{"formula": "Cd2Zn2Se3Te", "sg": "Cm", "xc": "PET-OMAD-S (machine-learned potential)", "remark": "without LO-TO splitting", "highest-frequency Γ mode without LO–TO splitting [cm⁻¹]": 195}
{"formula": "ordered Mg0.5Cd0.25Zn0.25O", "sg": "No. 8", "xc": "MACE-MPA-0 (machine-learned potential)", "remark": "without LO-TO splitting", "highest-frequency Γ mode without LO–TO splitting [cm⁻¹]": 516}
{"formula": "In5N2P3", "sg": "No. 44", "xc": "PET-OMAD-S (machine-learned potential)", "remark": "without LO-TO splitting", "highest-frequency Γ mode without LO–TO splitting [cm⁻¹]": 490}
{"formula": "Li2VMoO4", "sg": "No. 12", "xc": "PBEsol", "remark": "without LO-TO splitting", "highest-frequency Γ mode without LO–TO splitting [cm⁻¹]": 648}
{"formula": "MgScGaO4", "sg": "No. 160", "xc": "MACE-MPA-0 (machine-learned potential)", "remark": "without LO-TO splitting", "highest-frequency Γ mode without LO–TO splitting [cm⁻¹]": 618}
{"formula": "PbSiGe2", "sg": "No. 31", "xc": "PET-OMAD-S (machine-learned potential)", "remark": "without LO-TO splitting", "highest-frequency Γ mode without LO–TO splitting [cm⁻¹]": 365}
{"formula": "TiNb3Ru6Al2", "sg": "No. 164", "xc": "PET-OMat-S (machine-learned potential)", "remark": "without LO-TO splitting", "highest-frequency Γ mode without LO–TO splitting [cm⁻¹]": 299}
{"formula": "Nb2WCN2", "sg": "No. 38", "xc": "SevenNet-l3i5 (machine-learned potential)", "remark": "without LO-TO splitting", "highest-frequency Γ mode without LO–TO splitting [cm⁻¹]": 593}
{"formula": "Li3InGa", "sg": "No. 160", "xc": "RPBE", "remark": "without LO-TO splitting", "highest-frequency Γ mode without LO–TO splitting [cm⁻¹]": 360}
{"formula": "AgCu3O2", "sg": "No. 166", "xc": "PBEsol+U+D3", "remark": "without LO-TO splitting", "highest-frequency Γ mode without LO–TO splitting [cm⁻¹]": 640}
{"formula": "YNbO4", "sg": "P21", "xc": "PBEsol", "remark": "without LO-TO splitting", "highest-frequency Γ mode without LO–TO splitting [cm⁻¹]": 752, "expt.": "YNbO4 (M fergusonite (monoclinic), C2/c): highest zone-centre phonon = 832 cm⁻¹ (Raman-active modes only, Raman spectroscopy)"}
{"formula": "SnGeSb2Te5", "sg": "No. 8", "xc": "PET-OMat-S (machine-learned potential)", "remark": "without LO-TO splitting", "highest-frequency Γ mode without LO–TO splitting [cm⁻¹]": 144}
{"formula": "Li2HCl", "sg": "R-3m", "xc": "PBEsol", "remark": "without LO-TO splitting", "highest-frequency Γ mode without LO–TO splitting [cm⁻¹]": 745}
{"formula": "W3Ge2Si4", "sg": "C2/m", "xc": "LDA", "remark": "without LO-TO splitting", "highest-frequency Γ mode without LO–TO splitting [cm⁻¹]": 416}
{"formula": "Ti2HfCN2", "sg": "No. 71", "xc": "MACE-MPA-0 (machine-learned potential)", "remark": "without LO-TO splitting", "highest-frequency Γ mode without LO–TO splitting [cm⁻¹]": 609}
{"formula": "Pb3S2Se", "sg": "No. 12", "xc": "PET-MAD-S 1.6 (machine-learned potential)", "remark": "without LO-TO splitting", "highest-frequency Γ mode without LO–TO splitting [cm⁻¹]": 218}